| crystal | system | theory | nearest nonbonded approach of adsorbate F to surface Zn [angstrom] | largest Δd(S-F) on adsorption [angstrom] |
|---|---|---|---|---|
| SF6 adsorbed on hydroxylated wurtzite ZnO(10-10), with 3.0 terminal OH, 3.0 bridging OH and 3.0 H2O per nm² | coverage 0.75 per nm², intact | r²SCAN+rVV10 | 3.19 | -0.005 |